r2SCAN+U run on Cu3Be2O5 (P-4m2) finished: largest altermagnetic splitting between spin-up and spin-down bands = 0.89 eV, mean altermagnetic band splitting = 0.140 eV, energy of the lowest non-altermagnetic order relative to the lowest altermagnetic order = 0.0 meV per magnetic atom
r2SCAN+rVV10 run on K2Ca(SO4)2·H2O (P21/m) finished: bulk modulus B0 = 43 GPa